Computed values

a-InGaZnO4, O atom (of a hydroxyl; neighbours Ga at 1.96 Å (which has 5 O), Zn at 2.15 Å (5 O), In at 2.63 Å (4 O); H at 0.965 Å; 0.97 Å from the defect) at interstitial H (charge -1; as a hydroxyl; nearest metals Ga at 2.5 Å, Zn at 2.7 Å, In at 3.0 Å, In at 3.2 Å and Zn at 3.6 Å) by r2SCAN ΔSCF (remark: a learned potential made the glass; metals trap two of the electrons, and in HSE06 such forms are almost never as stable as charge +1; includes a lasting rearrangement of the glass; without the cell's charged background, about 0.2 eV higher per unit of positive charge) -> core-level O 1s binding-energy shift (relative to its element's mean in the defect-free film) 1.74 eV